DFT results

| crystal | case | functional | remark | result |
|---|---|---|---|---|
| SiO2(101) (α-cristobalite) with 4.9 F nm⁻² | etch step (*O)SiF3 + CH3F(g) → *OCH3 + SiF4(g) (CH3F breaking the last Si-O back bond; once the site has reacted with 2 HF), 1.63 nm² supercell | HSE06-D3(BJ)//r2SCAN+rVV10 | r2SCAN+rVV10 missed its lab check on barriers | ΔE‡ relative to the adsorbed state 3.08 eV; TS energy relative to separated reactants 2.72 eV; transition-state energy relative to the adsorbed products 3.14 eV; effective barrier including desorption, defined as the largest rise from any state to a later state 3.08 eV |
| otherwise adsorbate-free Si(001)-2×1 at +3.0% in-plane strain | reaction BH2* → BH* + H* (decomposition of an adsorbed fragment; the group's H moves to a surface Si atom that is three or more bonds from its site, and its B atom bonds to a surface Si atom that is two bonds from its site) at the two atoms of one dimer (Si-BH2 and Si-H), 2.51 nm² supercell | HSE06-D3(BJ)//r2SCAN+rVV10 | r2SCAN+rVV10 missed its lab check on barriers; a bare dimer is flat rather than buckled in some state; a spin crossing wasn't calculated; on this stretched face a flat dimer may be lower; the surface rearranged as it relaxed | activation energy 2.12 eV |
| otherwise H-terminated Si(001)-(2×1) | reaction SiH2CH3* → SiH* + CH4(g) (elimination from an adsorbed fragment; the group's CH3 leaves with one of its own H atoms) at the two atoms of one dimer (Ge-SiH2CH3 and Ge-H), 2.36 nm² supercell | RPBE//r2SCAN+rVV10 | not checked against measurements | activation energy 2.69 eV; energy barrier of the reverse surface reaction, from adsorbed products 1.13 eV |
| amorphous Si3N4 with 4.3 NH2 and 4.3 NH per nm² | reaction N-H* + Ru(EtCp)2 → N-Ru(EtCp)* + EtCpH (Ru(EtCp)2 = bis(ethylcyclopentadienyl)ruthenium) at a full inhibitor layer of 2,2,6,6-tetramethyl-3,5-heptanedione (enol) (bound by Hthd + NH2* → C11H19O2* + NH3; 1.7 per nm²), less one molecule per cell,, 1.16 nm² cell | r2SCAN+rVV10 | not checked against measurements; crowded by its periodic images; its edge-sharing tetrahedra may be unusually reactive; one patch of a glass that a learned potential made; the reference layer relaxed to a lower form; the slab has a lower form | ΔE‡ (from the adsorbed state) 2.59 eV |
| OH-terminated amorphous InGaZnO4 (6.9 OH/nm²) | reaction O-H* + O-WF5* → (O)2WF4* + HF (later ligand exchange; following O-H* + WF6 → O-WF5* + HF; the grafted W is bonded to one O and one OH of the surface), 1.16 nm² supercell | HSE06-D3(BJ)//r2SCAN+rVV10 | r2SCAN+rVV10 missed its lab check on barriers; one patch of a glass that a learned potential made | activation energy 0.91 eV; energy barrier of the reverse surface reaction, from adsorbed products 0.88 eV |
| amorphous HfO2 with 6.7 F/nm² | ligand transfer F* + NbCl5 → Cl* + NbFCl4, which hands Cl to a top Hf atom (originally bonded to 5 F and 1 O), 1.19 nm² supercell | HSE06-D3(BJ)//r2SCAN+rVV10 | r2SCAN+rVV10 missed its lab check on barriers; a higher saddle may lie on the way; a lower path may exist; one patch of a glass that a learned potential made; the barrier may be largely the molecule's release from another site; the surface is metastable, as it has a lower form | ΔE‡ relative to the adsorbed state 1.04 eV; TS energy relative to separated reactants -0.75 eV; transition-state energy relative to the adsorbed products 0.26 eV |